crystal	symmetry	case	lab value	theory	computed E_gap [eV]
AgLaPt	P4/nmm	-	-	HSEsol+SOC	0.0
Pb2Zn3Se3Te2	R3m	on the lattice of Cd2Zn3Se3Te2	-	DD-PBE0+SOC	0.8
Nb3W2	R-3m	-	-	vdW-DF3-opt2	0.0
hexagonal-diamond Ge	P63/mmc	+1.5% shear strain between [0001] and [11-20]	-	HSE06 hybrid DFT	0.3
Na2HfCl2Br4	C2/m	-	-	DFT (PBEsol)	3.2
Cd2HgZnSe4	Cm	+1.6% (001) biaxial strain, out-of-plane dimension fixed	-	r2SCAN meta-GGA	0.6
CaAl2C2	P-3m1	P = 4 GPa	-	DFT (PBEsol)	0.8
Ba2Mg2P2O	P6_3/mmc	-	-	HSE06 hybrid DFT	1.9
HgAl2PbCl4	C2/m	keeping the HgIn2PbCl4 lattice	-	r2SCAN meta-GGA	0.0
TaWS4	P-6m2	-	-	HSE06+D3(BJ)	0.0
4H-ZnS	-	+2% strain along [11-20], no Poisson relaxation	unstrained ZnS (4H, P63mc): band gap = 3.85 eV	HSE06 hybrid DFT	3.3
10H-SiC	P3m1	P = 4 GPa	SiC (6H) at ambient pressure: band gap = 3.02 eV (below 5 K)	HSE06 hybrid DFT	2.9